First-principles data

- Pnma SrGd2O4(100) on C2/m Zn2V2O7(021): r2SCAN+rVV10 interface separation energy 0.665 J/m², d$_{min}$ (film–substrate) 1.84 Å, interface dipole potential step ΔV -1.47 eV
- Pnma SrZrO3(010) on P42/nmc HfO2(001), fit 2: r2SCAN+rVV10 interface separation energy 1.80 J/m², d$_{min}$ (film–substrate) 2.00 Å, interface dipole potential step ΔV -0.974 eV
- strontium hydride chloride (001) (P4/nmm) on a calcium sulfide (100) (Fm$\bar{3}$m) substrate: r2SCAN+rVV10 interface separation energy 0.726 J/m², d$_{min}$ (film–substrate) 2.74 Å, interface dipole potential step ΔV 0.854 eV
- cobalt disilicide (111) (Fm$\bar{3}$m) on a copper germanide (001) (Pmmn) substrate: r2SCAN+rVV10 interface separation energy 2.23 J/m², d$_{min}$ (film–substrate) 2.24 Å, ΔΦ (CoSi$_2$ relative to Cu$_3$Ge) 0.521 eV
- calcium chloride (100) (Pnnm) on a gold(I) iodide (001) (P4$_2$/ncm) substrate: r2SCAN+rVV10 interface separation energy 0.127 J/m², d$_{min}$ (film–substrate) 3.67 Å, interface dipole potential step ΔV 0.662 eV
- zinc germanium arsenide (110) (I$\bar{4}$2d) on a copper germanium selenide (010) (Cc) substrate: r2SCAN+rVV10 interface separation energy 1.42 J/m², d$_{min}$ (film–substrate) 2.34 Å, interface dipole potential step ΔV -0.307 eV
- beryllium oxide (10$\bar{1}$0) (P6$_3$mc) on a Rb$_2$PtC$_2$(10$\bar{1}$0) (P$\bar{3}$m1) substrate: r2SCAN+rVV10 interface separation energy 0.238 J/m², d$_{min}$ (film–substrate) 2.90 Å, interface dipole potential step ΔV 0.451 eV
- dimolybdenum carbide (010) (Pbcn) on an AlGaN$_2$(010) (Pmc2$_1$) [wurtzite (10-10)] substrate: r2SCAN+rVV10 (remark: this method failed a lab check: work of separation) interface separation energy 3.20 J/m²
- platinum(110) (Fm$\bar{3}$m) on a lead zirconate (100) (Pbam) substrate: r2SCAN+rVV10 (remark: this method failed a lab check: work of separation) interface separation energy 1.32 J/m²
- zirconium monotelluride (10$\bar{1}$0) (P$\bar{6}$m2) on a FeCo(110) (Pm$\bar{3}$m) substrate: r2SCAN+rVV10 interface separation energy 1.76 J/m², d$_{min}$ (film–substrate) 2.51 Å, ΔΦ (ZrTe relative to FeCo) -0.320 eV
- disilicon dinitride oxide (110) (Cmc2$_1$) on a zinc thioaluminate (100) (Fd$\bar{3}$m) substrate: r2SCAN+rVV10 interface separation energy 1.77 J/m², d$_{min}$ (film–substrate) 1.83 Å, interface dipole potential step ΔV -0.527 eV
- potassium fluoride (100) (Fm$\bar{3}$m) on a zinc germanium nitride (010) (Pna2$_1$) substrate: r2SCAN+rVV10 interface separation energy 0.869 J/m², d$_{min}$ (film–substrate) 1.97 Å, interface dipole potential step ΔV -3.62 eV
- NaInS$_2$(10$\bar{1}$4) (R$\bar{3}$m) on a HgCdTe$_2$(100) (P$\bar{4}$m2) [zincblende (110)] substrate: r2SCAN+rVV10 interface separation energy 0.248 J/m², d$_{min}$ (film–substrate) 2.74 Å, interface dipole potential step ΔV -0.231 eV
- ditungsten carbide (101) (Pbcn) on a LaSb$_5$O$_{12}$(10$\bar{1}$1) (R$\bar{3}$m) substrate: r2SCAN+rVV10 (remark: this method failed a lab check: work of separation) interface separation energy 2.75 J/m²
- platinum(100) (Fm$\bar{3}$m) on a palladium monogermanide (111) (Pnma) substrate, coincidence cell 3: r2SCAN+rVV10 interface separation energy 3.83 J/m², d$_{min}$ (film–substrate) 2.36 Å, ΔΦ (Pt relative to PdGe) 1.14 eV
- cesium bromide (110) (Pm$\bar{3}$m) on a tin selenide (100) (Pnma) substrate, coincidence cell 2: r2SCAN+rVV10 interface separation energy 0.281 J/m², d$_{min}$ (film–substrate) 3.45 Å, interface dipole potential step ΔV -0.633 eV
- Cmcm InBr(110) on Cmcm InI(010): r2SCAN+rVV10 interface separation energy 0.330 J/m², d$_{min}$ (film–substrate) 3.30 Å, interface dipole potential step ΔV -0.0235 eV
- titanium ditelluride (0001) (P$\bar{3}$m1) on a zinc sulfide (110) (F$\bar{4}$3m) substrate, coincidence cell 3: r2SCAN+rVV10 (remark: this method failed a lab check: work of separation) interface separation energy 0.229 J/m²
- P63mc ZnS(10-10) [4H polytype] on Fm-3m LiF(100): r2SCAN+rVV10 interface separation energy 0.325 J/m², d$_{min}$ (film–substrate) 2.10 Å, interface dipole potential step ΔV 1.26 eV
- bismuth orthosilicate (100) (I$\bar{4}$3d) on a lead telluride (100) (Fm$\bar{3}$m) substrate: r2SCAN+rVV10 interface separation energy 0.355 J/m², d$_{min}$ (film–substrate) 2.18 Å, interface dipole potential step ΔV -0.247 eV
- tungsten diselenide (0001) (P6$_3$/mmc) on a MgAl$_2$C$_2$(0001) (P$\bar{3}$m1) substrate: r2SCAN+rVV10 interface separation energy 0.623 J/m², d$_{min}$ (film–substrate) 2.73 Å, interface dipole potential step ΔV 0.124 eV
- barium fluoride (110) (Fm$\bar{3}$m) on an yttrium oxide (110) (Ia$\bar{3}$) substrate: r2SCAN+rVV10 interface separation energy 0.897 J/m², d$_{min}$ (film–substrate) 2.26 Å, interface dipole potential step ΔV -0.607 eV
- magnesium oxide (100) (Fm$\bar{3}$m) on a titanium cobalt antimonide (100) (F$\bar{4}$3m) substrate: r2SCAN+rVV10 interface separation energy 1.03 J/m², d$_{min}$ (film–substrate) 1.96 Å, interface dipole potential step ΔV -0.869 eV
- tin(110) (I4$_1$/amd) on a LaAsTe(001) (Pnma) substrate: r2SCAN+rVV10 (remark: this method failed a lab check: work of separation) interface separation energy 0.907 J/m²